Computed values

amorphous SiO2 surface model (OH coverage = 4.1 nm⁻²), band of the bend of OH bonded to Si (mixed with the Si-O stretch of OH bonded to Si; motion of the slab's own bonds; the 3rd highest in wavenumber of 3 such; one mode per cell) at the reacting site before the step (O)2Hf(NEtMe)2* + H2O → (O)2Hf(NEtMe)(OH)* + HNEtMe (earlier: Hf(NEtMe)4 binds at O-H and loses NEtMe as HNEtMe, then the grafted group loses NEtMe as HNEtMe to another O-H), 1.5 nm² cell by rev-vdW-DF2 (remark: not checked against measurements; one small patch, and a learned potential made the glass; less sure, as it couples to atoms that were held) -> infrared band strength per cell for out-of-plane polarisation 5.4 km/mol
β-Si3N4(0001) with 6.0 NH2 and 6.0 NH per nm², band of the twist of NH2 bonded to Hf and Si (mixed with the wag of NH2 bonded to Hf and Si; 2 modes per cell) at the reacting site before the step N-HfCl3* + N2H4 → N-HfCl2(NHNH2)* + HCl (earlier: HfCl4 binds at N-H and loses Cl as HCl), 1.5 nm² cell by DFT-PBEsol (remark: not checked against measurements) -> infrared band strength per cell for out-of-plane polarisation 33 km/mol
amorphous InGaZnO4 surface model (OH coverage = 6.9 nm⁻²), band of the O-H stretch of hydrogen-bonded OH bonded to In and Zr (one mode per cell) at the reacting site before the step O-ZrCl3* + H2O → O-ZrCl2(OH)* + HCl (earlier: ZrCl4 binds at O-H and loses Cl as HCl), 1.2 nm² cell by DFT-PBEsol (remark: not checked against measurements; one small patch, and a learned potential made the glass; other bonds also changed, which the equation doesn't show; rough, from few k-points) -> sum of the two in-plane components of the infrared intensity per cell 1700 km/mol
pristine Mo(110), band of the symmetric C-H stretch of CH3 bonded to C (2 modes per cell) at the reacting site after the step SiH3(NiPr2) → SiH3* + NiPr2*, 1.1 nm² cell by rev-vdW-DF2 (remark: not checked against measurements; the product may have lower forms) -> infrared band strength per cell for out-of-plane polarisation 10 km/mol
Si(100)-2×1 saturated with one OH and one H per dimer (OH groups aligned on one side of the row), band of the symmetric Mo-O stretch of O bonded to Mo and Si (mixed with the Si-O stretch of O bonded to Mo and Si; one mode per cell) at the reacting site after the step O-H* + O-MoO2Cl* → (O)2MoO2* + HCl (earlier: MoO2Cl2 binds at O-H and loses Cl as HCl), 1.2 nm² cell by rev-vdW-DF2 (remark: not checked against measurements; the product may have lower forms) -> infrared band strength per cell for out-of-plane polarisation 1.9 km/mol
Ru(0001), with a quarter layer of O in hcp hollows (2×2), band of the rock of CH3 bonded to three Ru (the lower in wavenumber of 2 such; one mode per cell) at the reacting site after the step AlMe3 → AlMe2* + Me*, 1.0 nm² cell by r²SCAN+rVV10 (remark: not checked against measurements; the product may have lower forms) -> infrared band strength per cell for out-of-plane polarisation 0.0 km/mol
pristine Ir(111), band of the rock of CH3 bonded to N (the 2nd highest in wavenumber of 3 such; one mode per cell) at the reacting site after the step SiMe3* → SiMe2* + Me* (earlier: SiMe3(NMe2) dissociates at its bond to NMe2), 1.0 nm² cell by rev-vdW-DF2 (remark: not checked against measurements; the product may have lower forms) -> infrared band strength per cell for out-of-plane polarisation 0.0 km/mol